Relaxed structures from a DFT study of O on Si's site at the 30° Shockley partial in Si (Fd-3m)

They can include metastable forms and reference structures, such as a clean host or a free molecule. Learned potentials proposed many of the starting structures, and made any amorphous part.

The defect in the perfect supercell (OSi575), relaxed in r2SCAN:
576
Lattice="20.0042 -18.8602 0 20.0042 18.8602 0 0 0 15.3993" pbc="T T T"
Si 20.004 -16.501 0
Si 22.228 -15.715 0
Si 15.564 -13.351 0
Si 22.235 -13.355 -0.001
Si 17.788 -12.567 0
Si 24.46 -12.569 -0.001
Si 11.113 -10.211 0.001
Si 17.791 -10.211 0
Si 13.338 -9.428 0.001
Si 20.015 -9.426 -0.001
Si 13.339 -7.071 0.001
Si 20.024 -7.069 -0.001
Si 8.884 -6.288 0.001
Si 15.565 -6.287 0
Si 8.886 -3.932 0.001
Si 15.564 -3.93 0.001
Si 22.241 -3.927 -0.001
Si 4.436 -3.146 0
Si 11.112 -3.149 0.001
Si 17.788 -3.144 0.001
Si 4.439 -0.789 0
Si 11.112 -0.792 0.001
Si 17.785 -0.786 0.001
Si 24.458 -0.784 0
Si 31.122 -0.766 -0.001
Si 6.662 -0.007 0
Si 13.336 -0.009 0.001
Si 20.008 0 0.001
Si 26.68 0.001 -0.001
Si 33.341 0.017 0
Si 40.001 -0.001 -0.001
Si 13.336 2.347 0.002
Si 6.664 2.35 0
Si 20.005 2.358 0.001
Si 26.675 2.36 0
Si 33.343 2.372 0.002
Si 8.887 3.13 0
Si 15.558 3.134 0.003
Si 22.227 3.144 0.001
Si 28.896 3.151 0.002
Si 35.566 3.153 0
Si 8.887 5.485 0.001
Si 15.558 5.49 0.004
Si 22.223 5.502 0.001
Si 28.894 5.507 0.001
Si 11.111 6.252 0.004
Si 17.777 6.284 0
Si 24.446 6.288 0.001
Si 31.118 6.292 0.001
Si 11.112 8.601 0.002
Si 24.442 8.645 0.001
Si 19.992 9.43 -0.001
Si 26.666 9.431 0.001
Si 19.982 11.788 -0.001
Si 26.663 11.788 0.001
Si 22.208 12.573 0.001
Si 22.216 14.93 0
Si 32.214 -6.283 1.796
Si 18.894 -15.713 1.925
Si 18.899 -13.355 1.924
Si 25.563 -13.362 1.925
Si 14.45 -12.568 1.926
Si 21.123 -12.57 1.924
Si 14.452 -10.211 1.925
Si 21.129 -10.211 1.923
Si 27.792 -10.221 1.924
Si 9.999 -9.428 1.926
Si 16.677 -9.427 1.925
Si 23.355 -9.426 1.922
Si 9.998 -7.072 1.927
Si 16.681 -7.071 1.925
Si 23.387 -7.069 1.909
Si 30.012 -7.077 1.925
Si 12.225 -6.288 1.927
Si 18.907 -6.285 1.924
Si 25.628 -6.287 1.895
Si 5.548 -3.931 1.925
Si 12.226 -3.932 1.926
Si 18.902 -3.928 1.925
Si 25.583 -3.93 1.919
Si 32.219 -3.922 1.895
Si 7.773 -3.147 1.925
Si 14.451 -3.148 1.926
Si 21.126 -3.143 1.924
Si 27.806 -3.15 1.914
Si 34.443 -3.143 1.915
Si 1.103 -0.788 1.924
Si 7.775 -0.79 1.925
Si 14.45 -0.791 1.926
Si 21.121 -0.785 1.926
Si 27.795 -0.788 1.921
Si 34.449 -0.783 1.921
Si 3.327 -0.003 1.924
Si 9.999 -0.007 1.926
Si 16.672 -0.003 1.928
Si 23.344 0 1.925
Si 30.012 0.01 1.926
Si 36.671 0.003 1.924
Si 10 2.35 1.926
Si 3.332 2.356 1.925
Si 16.67 2.354 1.929
Si 23.34 2.359 1.926
Si 30.007 2.367 1.928
Si 36.675 2.362 1.924
Si 5.555 3.14 1.925
Si 12.225 3.13 1.927
Si 18.892 3.143 1.926
Si 25.562 3.145 1.926
Si 32.23 3.152 1.927
Si 12.224 5.486 1.929
Si 18.888 5.501 1.926
Si 25.559 5.503 1.926
Si 32.23 5.508 1.926
Si 7.781 6.281 1.925
Si 14.436 6.293 1.915
Si 21.11 6.288 1.926
Si 27.781 6.29 1.927
Si 21.104 8.646 1.925
Si 27.779 8.648 1.927
Si 14.431 8.659 1.913
Si 10.008 9.422 1.92
Si 16.649 9.439 1.913
Si 23.328 9.431 1.925
Si 16.574 11.796 1.872
Si 23.321 11.788 1.926
Si 18.825 12.575 1.897
Si 25.547 12.573 1.926
Si 18.872 14.932 1.918
Si 21.099 15.714 1.922
Si 20.003 -16.502 3.85
Si 22.226 -15.717 3.85
Si 15.563 -13.355 3.85
Si 22.23 -13.359 3.85
Si 17.787 -12.57 3.849
Si 24.453 -12.574 3.85
Si 17.791 -10.213 3.849
Si 24.459 -10.216 3.849
Si 20.016 -9.428 3.848
Si 26.681 -9.432 3.848
Si 20.03 -7.07 3.844
Si 26.689 -7.074 3.847
Si 22.26 -6.287 3.838
Si 22.242 -3.929 3.847
Si 28.903 -3.928 3.848
Si 35.55 -3.924 3.843
Si 31.125 -3.151 3.841
Si 4.433 -3.146 3.849
Si 24.466 -3.147 3.845
Si 4.438 -0.789 3.849
Si 24.459 -0.788 3.848
Si 31.121 -0.789 3.845
Si 37.78 -0.783 3.849
Si 6.662 -0.004 3.85
Si 26.681 -0.003 3.847
Si 33.341 0.002 3.848
Si 40.003 0.001 3.85
Si 6.665 2.353 3.85
Si 26.676 2.357 3.849
Si 33.341 2.361 3.849
Si 8.889 3.137 3.85
Si 15.554 3.149 3.849
Si 35.564 3.147 3.85
Si 15.549 5.511 3.846
Si 11.112 6.281 3.85
Si 17.771 6.295 3.846
Si 11.112 8.639 3.848
Si 17.763 8.655 3.844
Si 13.327 9.44 3.84
Si 19.986 9.435 3.846
Si 13.319 11.797 3.789
Si 19.953 11.792 3.833
Si 15.535 12.578 3.837
Si 22.189 12.573 3.841
Si 22.211 14.93 3.848
Si 17.769 15.719 3.847
Si 11.114 -10.212 3.851
Si 13.339 -9.428 3.851
Si 13.342 -7.071 3.851
Si 8.881 -6.288 3.852
Si 15.569 -6.288 3.851
Si 28.907 -6.285 3.85
Si 8.886 -3.931 3.851
Si 15.566 -3.931 3.851
Si 11.111 -3.147 3.85
Si 17.79 -3.145 3.852
Si 11.112 -0.79 3.85
Si 17.786 -0.786 3.852
Si 13.337 -0.007 3.851
Si 20.009 0 3.851
Si 13.336 2.35 3.852
Si 20.004 2.359 3.852
Si 22.227 3.145 3.851
Si 28.896 3.148 3.853
Si 8.89 5.495 3.85
Si 22.222 5.503 3.852
Si 28.894 5.506 3.852
Si 24.445 6.288 3.851
Si 31.118 6.292 3.851
Si 24.44 8.647 3.851
Si 26.664 9.433 3.851
Si 26.658 11.789 3.853
Si 18.893 -15.715 5.775
Si 18.896 -13.357 5.775
Si 25.562 -13.362 5.775
Si 14.451 -12.57 5.775
Si 21.12 -12.572 5.775
Si 14.453 -10.213 5.775
Si 21.125 -10.214 5.775
Si 27.788 -10.22 5.775
Si 9.999 -9.427 5.775
Si 16.679 -9.428 5.775
Si 23.349 -9.429 5.775
Si 9.999 -7.071 5.775
Si 16.689 -7.071 5.775
Si 23.355 -7.072 5.775
Si 30.014 -7.075 5.774
Si 12.225 -6.287 5.775
Si 18.918 -6.287 5.775
Si 25.577 -6.287 5.775
Si 32.23 -6.286 5.775
Si 5.545 -3.93 5.775
Si 12.226 -3.931 5.775
Si 18.906 -3.93 5.775
Si 25.572 -3.93 5.775
Si 32.227 -3.929 5.775
Si 7.771 -3.147 5.775
Si 14.451 -3.147 5.775
Si 21.13 -3.146 5.775
Si 27.793 -3.143 5.775
Si 34.447 -3.141 5.775
Si 1.105 -0.786 5.775
Si 7.774 -0.79 5.775
Si 14.45 -0.791 5.775
Si 21.124 -0.788 5.775
Si 27.79 -0.786 5.775
Si 34.449 -0.783 5.775
Si 3.328 -0.002 5.775
Si 9.999 -0.005 5.775
Si 16.671 0.003 5.775
Si 23.347 -0.003 5.775
Si 30.014 -0.005 5.775
Si 36.671 0.002 5.775
Si 3.332 2.356 5.775
Si 10 2.352 5.775
Si 16.667 2.364 5.775
Si 23.341 2.356 5.775
Si 30.01 2.356 5.775
Si 36.674 2.36 5.775
Si 5.555 3.14 5.775
Si 12.223 3.138 5.775
Si 18.89 3.149 5.775
Si 25.563 3.142 5.775
Si 32.231 3.146 5.775
Si 12.222 5.496 5.775
Si 18.882 5.51 5.775
Si 25.559 5.501 5.775
Si 32.231 5.504 5.775
Si 7.781 6.283 5.775
Si 14.439 6.297 5.775
Si 21.106 6.293 5.775
Si 27.78 6.292 5.775
Si 27.779 8.649 5.775
Si 14.434 8.659 5.774
Si 21.098 8.651 5.775
Si 10.005 9.427 5.775
Si 16.657 9.437 5.775
Si 23.323 9.433 5.775
Si 16.64 11.792 5.775
Si 23.3 11.79 5.775
Si 18.864 12.576 5.775
Si 25.534 12.573 5.775
Si 18.878 14.934 5.775
Si 21.102 15.716 5.775
Si 20.003 -16.502 7.7
Si 22.226 -15.717 7.7
Si 15.563 -13.355 7.7
Si 22.23 -13.359 7.7
Si 17.787 -12.57 7.7
Si 24.453 -12.574 7.7
Si 11.114 -10.212 7.699
Si 17.791 -10.212 7.7
Si 24.459 -10.216 7.7
Si 13.339 -9.428 7.699
Si 20.016 -9.428 7.701
Si 26.681 -9.432 7.701
Si 13.342 -7.071 7.698
Si 20.03 -7.07 7.706
Si 26.689 -7.074 7.702
Si 8.881 -6.287 7.698
Si 15.569 -6.288 7.698
Si 22.26 -6.287 7.711
Si 28.907 -6.285 7.699
Si 8.886 -3.931 7.699
Si 15.566 -3.931 7.699
Si 22.242 -3.929 7.702
Si 28.903 -3.928 7.702
Si 35.55 -3.924 7.706
Si 31.125 -3.151 7.71
Si 4.433 -3.146 7.7
Si 11.111 -3.147 7.699
Si 17.79 -3.144 7.698
Si 24.466 -3.147 7.704
Si 4.438 -0.789 7.7
Si 11.112 -0.79 7.699
Si 17.786 -0.786 7.697
Si 24.459 -0.788 7.701
Si 31.121 -0.789 7.704
Si 37.78 -0.784 7.701
Si 6.662 -0.004 7.7
Si 13.337 -0.007 7.698
Si 20.009 0 7.698
Si 26.681 -0.003 7.703
Si 33.341 0.002 7.702
Si 40.003 0 7.7
Si 6.665 2.353 7.7
Si 13.336 2.35 7.697
Si 20.004 2.359 7.698
Si 26.676 2.357 7.7
Si 33.341 2.361 7.7
Si 8.889 3.137 7.7
Si 15.554 3.149 7.701
Si 22.227 3.145 7.698
Si 28.896 3.148 7.697
Si 35.564 3.147 7.7
Si 8.89 5.495 7.699
Si 15.549 5.511 7.703
Si 22.221 5.503 7.698
Si 28.894 5.506 7.698
Si 11.112 6.281 7.7
Si 17.771 6.295 7.703
Si 24.445 6.288 7.698
Si 31.118 6.292 7.698
Si 11.112 8.639 7.701
Si 24.44 8.647 7.698
Si 17.763 8.655 7.706
Si 13.327 9.44 7.709
Si 19.986 9.435 7.704
Si 26.664 9.433 7.699
Si 19.953 11.792 7.717
Si 26.658 11.789 7.697
Si 15.535 12.578 7.713
Si 22.189 12.573 7.708
Si 22.211 14.93 7.702
Si 17.769 15.719 7.702
Si 13.319 11.796 7.761
Si 18.894 -15.713 9.625
Si 18.899 -13.355 9.626
Si 25.563 -13.362 9.624
Si 14.45 -12.568 9.624
Si 21.123 -12.57 9.626
Si 14.452 -10.211 9.624
Si 21.129 -10.211 9.626
Si 27.792 -10.221 9.625
Si 10 -9.428 9.624
Si 16.677 -9.427 9.625
Si 23.355 -9.426 9.628
Si 9.998 -7.071 9.623
Si 16.681 -7.071 9.625
Si 23.387 -7.069 9.641
Si 30.012 -7.078 9.623
Si 12.225 -6.288 9.623
Si 18.907 -6.285 9.626
Si 5.548 -3.931 9.624
Si 12.226 -3.932 9.624
Si 18.902 -3.928 9.625
Si 25.584 -3.93 9.631
Si 7.773 -3.147 9.624
Si 14.45 -3.148 9.623
Si 21.126 -3.143 9.625
Si 27.806 -3.149 9.636
Si 34.443 -3.143 9.635
Si 1.103 -0.788 9.626
Si 7.775 -0.79 9.624
Si 14.45 -0.791 9.623
Si 21.122 -0.785 9.624
Si 27.795 -0.788 9.629
Si 34.449 -0.783 9.629
Si 3.327 -0.003 9.625
Si 9.999 -0.007 9.624
Si 16.672 -0.003 9.622
Si 23.344 0 9.624
Si 30.012 0.01 9.625
Si 36.67 0.003 9.626
Si 10 2.35 9.624
Si 3.332 2.355 9.625
Si 16.67 2.354 9.621
Si 23.34 2.359 9.624
Si 30.007 2.366 9.622
Si 36.675 2.362 9.626
Si 5.555 3.14 9.625
Si 12.225 3.13 9.622
Si 18.892 3.143 9.623
Si 25.562 3.145 9.624
Si 32.23 3.152 9.623
Si 12.224 5.485 9.62
Si 18.888 5.502 9.623
Si 25.558 5.503 9.623
Si 32.23 5.508 9.623
Si 7.781 6.281 9.625
Si 14.437 6.293 9.634
Si 21.11 6.288 9.624
Si 27.781 6.29 9.623
Si 21.104 8.646 9.625
Si 27.779 8.648 9.623
Si 14.432 8.658 9.636
Si 10.008 9.422 9.629
Si 16.649 9.439 9.637
Si 23.328 9.431 9.624
Si 23.321 11.788 9.624
Si 25.547 12.573 9.624
Si 18.872 14.932 9.632
Si 21.099 15.714 9.627
Si 25.628 -6.287 9.654
Si 32.219 -3.922 9.656
Si 16.573 11.796 9.678
Si 18.825 12.575 9.653
Si 32.214 -6.283 9.753
Si 22.228 -15.715 11.55
Si 15.564 -13.351 11.549
Si 17.788 -12.567 11.55
Si 11.113 -10.212 11.549
Si 17.791 -10.211 11.55
Si 13.338 -9.428 11.549
Si 13.339 -7.071 11.549
Si 8.884 -6.288 11.549
Si 15.565 -6.287 11.549
Si 8.886 -3.932 11.549
Si 15.564 -3.93 11.549
Si 4.436 -3.146 11.55
Si 11.112 -3.149 11.549
Si 17.788 -3.144 11.549
Si 4.439 -0.789 11.55
Si 11.112 -0.792 11.549
Si 17.785 -0.786 11.549
Si 24.458 -0.784 11.55
Si 6.662 -0.007 11.55
Si 13.336 -0.009 11.549
Si 20.008 0 11.549
Si 33.341 0.017 11.55
Si 6.664 2.35 11.549
Si 13.336 2.347 11.548
Si 20.005 2.358 11.549
Si 26.675 2.36 11.549
Si 33.343 2.372 11.548
Si 8.887 3.13 11.549
Si 15.558 3.134 11.546
Si 22.227 3.144 11.549
Si 28.896 3.151 11.548
Si 35.566 3.153 11.55
Si 8.887 5.485 11.548
Si 15.557 5.49 11.546
Si 22.223 5.502 11.549
Si 28.894 5.507 11.548
Si 11.111 6.252 11.545
Si 17.777 6.284 11.549
Si 24.446 6.288 11.549
Si 31.118 6.292 11.549
Si 11.111 8.6 11.546
Si 24.442 8.645 11.549
Si 26.666 9.431 11.549
Si 26.663 11.788 11.549
Si 22.208 12.573 11.549
Si 22.216 14.93 11.55
Si 20.004 -16.501 11.55
Si 22.235 -13.355 11.55
Si 24.46 -12.569 11.55
Si 24.468 -10.209 11.552
Si 20.015 -9.426 11.55
Si 26.697 -9.424 11.553
Si 20.024 -7.069 11.55
Si 26.776 -7.067 11.591
Si 22.252 -6.284 11.552
Si 29.046 -6.284 11.61
Si 22.241 -3.927 11.55
Si 28.939 -3.923 11.559
Si 35.533 -3.92 11.576
Si 24.465 -3.142 11.552
Si 31.147 -3.118 11.589
Si 31.122 -0.766 11.552
Si 37.776 -0.786 11.553
Si 26.68 0.001 11.55
Si 40.001 -0.001 11.55
Si 17.77 8.642 11.551
Si 13.314 9.415 11.579
Si 19.992 9.43 11.55
Si 19.982 11.788 11.55
Si 15.427 12.58 11.639
Si 17.76 15.713 11.555
Si 13.172 11.759 11.808
Si 18.897 -15.708 13.475
Si 18.901 -13.352 13.475
Si 25.571 -13.356 13.474
Si 14.451 -12.567 13.475
Si 21.124 -12.567 13.475
Si 14.452 -10.211 13.475
Si 21.129 -10.21 13.474
Si 27.803 -10.21 13.474
Si 10 -9.428 13.475
Si 16.677 -9.427 13.475
Si 23.354 -9.425 13.474
Si 9.999 -7.072 13.474
Si 16.681 -7.07 13.474
Si 23.371 -7.069 13.474
Si 30.326 -7.114 13.473
O 32.213 -7.047 13.471
Si 12.225 -6.288 13.474
Si 18.907 -6.285 13.474
Si 25.603 -6.283 13.474
Si 32.237 -3.965 13.476
Si 5.548 -3.932 13.474
Si 12.225 -3.931 13.474
Si 18.902 -3.928 13.475
Si 25.583 -3.925 13.475
Si 7.773 -3.149 13.474
Si 14.45 -3.148 13.475
Si 21.126 -3.142 13.475
Si 27.806 -3.144 13.475
Si 34.408 -3.11 13.475
Si 1.106 -0.785 13.474
Si 7.775 -0.792 13.474
Si 14.449 -0.791 13.474
Si 21.121 -0.785 13.474
Si 27.794 -0.784 13.474
Si 34.45 -0.76 13.475
Si 3.33 0 13.474
Si 9.999 -0.01 13.474
Si 16.672 -0.003 13.474
Si 23.344 0.001 13.474
Si 30.011 0.015 13.475
Si 36.673 0.015 13.475
Si 9.999 2.346 13.474
Si 3.334 2.359 13.474
Si 16.67 2.354 13.474
Si 23.34 2.359 13.474
Si 30.006 2.37 13.475
Si 36.679 2.37 13.475
Si 5.559 3.144 13.474
Si 12.224 3.125 13.474
Si 18.892 3.142 13.474
Si 25.563 3.145 13.475
Si 32.23 3.153 13.475
Si 12.223 5.479 13.474
Si 18.889 5.5 13.474
Si 25.559 5.503 13.474
Si 32.23 5.509 13.475
Si 7.793 6.286 13.474
Si 14.448 6.256 13.474
Si 21.111 6.287 13.474
Si 27.782 6.291 13.475
Si 14.444 8.606 13.474
Si 21.106 8.644 13.474
Si 27.78 8.647 13.474
Si 10.038 9.406 13.474
Si 16.656 9.425 13.474
Si 23.33 9.43 13.475
Si 16.656 11.785 13.475
Si 23.322 11.787 13.475
Si 18.877 12.577 13.475
Si 25.548 12.572 13.475
Si 18.881 14.934 13.474
Si 21.106 15.717 13.474
Si 13.173 11.761 15.14
Si 29.047 -6.284 15.337
Si 15.427 12.581 15.31
Si 24.468 -10.209 15.397
Si 26.697 -9.424 15.395
Si 26.777 -7.067 15.357
Si 22.252 -6.284 15.396
Si 28.939 -3.923 15.39
Si 35.534 -3.919 15.374
Si 24.465 -3.142 15.397
Si 31.146 -3.117 15.361
Si 37.776 -0.786 15.396
Si 17.77 8.642 15.397
Si 13.313 9.417 15.368
Si 17.76 15.714 15.394
